DFT results

crystal, space group, case, functional, remark, result
monoclinic HfO₂, -, "V_O-mediated N_O diffusion, q = +1", HSE, this method missed its lab check, Em along [1 1̄ 0] 2.40 eV
Sr3Al2As4, C2/c, "As migration by the vacancy mechanism, charge: -3, path: the easiest", r2SCAN+rVV10 on a learned potential's paths, -, migration energy ΔEm 0.89 eV